Simulation summary

Within LDA, TaO₂I (Cmcm, #63) is found to have an effective mass of electrons of 0.44 m0.